{"compound": "Ba3La2Te10", "space_group": "I4/mmm", "system": "(116)-oriented surface", "method": "r²SCAN+rVV10", "WF [eV]": 4.21}
{"compound": "BeMn2Ni", "space_group": "P4/nmm", "system": "(201)-oriented surface", "method": "r2SCAN", "WF [eV]": 4.41}